Computed values

crystal  symmetry  theory  result
AlGa$_8$Sc$_2$  P4/mmm  r2SCAN  resistivity–mean free path product along the worst axis 15.4 ×10⁻¹⁶ Ω m²
La$_3$N$_5$P  I4/mcm  r2SCAN  resistivity–mean free path product along the worst axis 42.8 ×10⁻¹⁶ Ω m²; current spin polarization -94 %
Pt2AgAu4  P1  r2SCAN  resistivity–mean free path product along the worst axis 20.4 ×10⁻¹⁶ Ω m²
CoCuRbSe$_3$  P2$_1$/m  r2SCAN  resistivity–mean free path product along the worst axis 639 ×10⁻¹⁶ Ω m²
Ag$_4$ScY$_5$  P4/mmm  r2SCAN  resistivity–mean free path product along the worst axis 95.6 ×10⁻¹⁶ Ω m²
AsMnTe$_4$  P2/m  r²SCAN+rVV10  resistivity–mean free path product along the worst axis 32.6 ×10⁻¹⁶ Ω m²; current spin polarization 20 %
Ga3Al5  Fmmm  r2SCAN  resistivity–mean free path product along the worst axis 5.82 ×10⁻¹⁶ Ω m²
Ir$_4$Si$_5$  P2$_1$/m  r2SCAN  resistivity–mean free path product along the worst axis 74.9 ×10⁻¹⁶ Ω m²
AgF$_6$Te  P$\bar{3}$1c  r2SCAN  resistivity–mean free path product along the worst axis 50.3 ×10⁻¹⁶ Ω m²
In$_3$Sr  P6$_3$/mmc  r2SCAN  resistivity–mean free path product along the worst axis 17.5 ×10⁻¹⁶ Ω m²
As$_2$Ni$_7$P$_2$Si  I4/mmm  r2SCAN  resistivity–mean free path product along the worst axis 156 ×10⁻¹⁶ Ω m²
AgCa$_3$Pd$_2$  P4/mmm  r2SCAN  resistivity–mean free path product along the worst axis 21.0 ×10⁻¹⁶ Ω m²
TbRhZn  Pnma  r2SCAN  resistivity–mean free path product along the worst axis 28.4 ×10⁻¹⁶ Ω m²
Ga$_4$Mg$_2$Zn$_5$  Immm  r2SCAN  resistivity–mean free path product along the worst axis 17.4 ×10⁻¹⁶ Ω m²
In$_2$SrZn  Cmcm  r2SCAN  resistivity–mean free path product along the worst axis 22.1 ×10⁻¹⁶ Ω m²
V2W5  C2/m  r2SCAN  resistivity–mean free path product along the worst axis 9.90 ×10⁻¹⁶ Ω m²